{"compound": "In6AsSb5", "space_group": "P-1", "method": "DFT-r2SCAN", "length of lattice vector a [Å]": 4.233, "lattice constant b [Å]": 7.413, "lattice constant c [Å]": 11.25}
{"compound": "Cd8Se5Te3", "space_group": "P3m1", "system": "neutral Se vacancy (site 3 of 5), 48-atom cell, from the pure elements", "method": "DFT-r2SCAN", "formation enthalpy [eV]": 3.12}
{"compound": "rhombohedral Cr3GaN (chromium gallium nitride)", "space_group": "R-3m, No. 166", "system": "mercury incorporated on the gallium sublattice, 1 in 7", "method": "DFT-r2SCAN", "DOS near EF (about ±0.4 eV) [states/eV per atom]": 0.937}
{"compound": "orthorhombic NiFr2H2F2", "space_group": "Fmmm, No. 69", "method": "DFT-r2SCAN", "remark": "doubtful", "directionally averaged hole effective mass (harmonic mean) [mₑ]": 7.264}